Computed values

## Ga<sub>2</sub>SbSe [P4/mmm]
r²SCAN results
volume: 22.1 Å³/atom

## ordered W<sub>0.375</sub>Mo<sub>0.625</sub> [Fmmm]
HSEsol results
volume: 15.3 Å³/atom

## Zr<sub>3</sub>SeTe<sub>5</sub> [P3m1], under biaxial strain of +0.8% in the (0001) plane
r²SCAN+D3(BJ) results
volume: 30.3 Å³/atom

## Hf<sub>2</sub>SnGeO<sub>8</sub> [I-4m2]
r²SCAN+D3(BJ)-ATM results
volume: 12.3 Å³/atom